When S at the Σ11 (113)[1-10] symmetric tilt grain boundary in fcc Ag (substituting on the most open Ag site, one solute atom per 0.70 nm²) is calculated with r2SCAN meta-GGA (remark: this method missed its lab check), the solute segregation energy, referenced to a substitutional site in bulk Ag (negative values favour segregation) is 0.04 eV.